DFT results

compound & space group & functional & remark & highest phonon wavenumber at q = 0 (without LO–TO splitting) [cm⁻¹] \\
\hline
Hf3TiC2N2 & P-6m2 & HSE & without LO-TO splitting & 749 \\